DFT results

Compound; Case; Method; Δμ⊥ per cell (TS minus unreacted surface, positive toward vacuum) [e Å]; Hirshfeld charge at the TS geometry of the Si atom taking part in the reaction [e]; Hirshfeld charge at the TS geometry of the H atom taking part in the reaction [e]; Hirshfeld charge at the TS geometry of the Ge atom taking part in the reaction [e]; Hirshfeld charge at the TS geometry of the Cl atom taking part in the reaction [e]; net change over the step in the simulation cell's out-of-plane dipole (positive outwards, initial surface to final surface, any gas-phase product removed) [e Å]
hydrogen-passivated silicon (110) surface; "reaction GeCl4(g) + H* → GeCl3* + HCl(g) (exchange with a surface group; the two bonds swap partners) at a surface Si atom, 1.25 nm² surface cell"; r²SCAN+rVV10; -0.50; 0.06; -0.01; 0.37; -0.16; -0.49